At the r2SCAN meta-GGA level, GaAl3N4 (P-43m) shows a hole mass (harmonic mean over directions) of 0.644 m_e.

According to DFT (PBE), ScInO3 (R32, #155) has a hole mass (harmonic mean over directions) of 1.429 m_e.

According to DFT (PBEsol), CsSrCl3 (Cm, #8) (remark: doubtful) has a hole mass (harmonic mean over directions) of 2.132 m_e.

At the DFT (PBEsol) level, YSc2In2N5 (Imm2) (remark: doubtful) shows a hole mass (harmonic mean over directions) of 0.382 m_e.

According to rVV10, a nanosheet of ordered HfSe0.25S1.75 has a hole mass (harmonic mean over directions) of 0.249 m_e.

At the rSCAN level, CdCO3 (Pnma, #62) (in the unit cell of SrCO3) (remark: doubtful) shows a hole mass (harmonic mean over directions) of 3.461 m_e.

At the DFT (PBE) level, Sc2Al5BN8 (P3m1) shows a hole mass (harmonic mean over directions) of 1.742 m_e.

At the DFT-LDA level, ScZnInO4 (R3m, #160) shows a hole mass (harmonic mean over directions) of 1.841 m_e.

At the PBE+D3(BJ) level, Al3As2Sb (P3m1, #156) shows a hole mass (harmonic mean over directions) of 0.235 m_e.

At the DFT (PBEsol) level, Bi3V3N8 (Pm, #6) shows a hole mass (harmonic mean over directions) of 0.892 m_e.

According to DFT (PBEsol), Sn4TeS3Se4 (P3m1, #156) has a hole mass (harmonic mean over directions) of 0.582 m_e.

According to DFT-LDA, Cs3Bi (Fm-3m) (on the lattice of Cs3Sb) has a hole mass (harmonic mean over directions) of 0.500 m_e.